Calculated properties

O-site F in amorphous Ga-Zn mixed oxide ([Ga]:[Zn] = 1:5), site: O, original coordination: 2 Ga (1.80, 1.82 Å) + 1 Zn (1.96 Å), Fermi level: CBM, reference states: ½F<sub>2</sub> and ½O<sub>2</sub> by HISS (remark: a learned potential made the glass; not checked against measurements; one site in one model; includes a lasting rearrangement of the glass) -> formation energy (charge +1) -0.27 eV
InP (F-43m) with Ga on 3.12% of the In sites (6.1×10²⁰ cm⁻³), periodic array of neutral dopants, at the undoped r2SCAN+rVV10 lattice, no spin-orbit coupling by r²SCAN (remark: not checked against measurements) -> dopant scattering potential for electrons (rms matrix element times cell volume, between states 0.93 Å⁻¹ apart and 0.90 eV from the band edge) 66 eV Å³